Within r2SCAN on HSE06 geometries, Ca on the Ga site next to Mn on the Ga site in alpha-gallium nitride (charge 0, spin 3/2, about Cs symmetry, nucleus: Ca with 4 N at 2.21 to 2.29 Å, part of the defect, 3.17 Å from the atom with the most spin) (remark: the isotropic part lacks core polarization) is found to have an isotropic ⁴³Ca hyperfine coupling a of -0.69 MHz and an axial ⁴³Ca hyperfine coupling b (A∥ = a + 2b) of 0.06 MHz.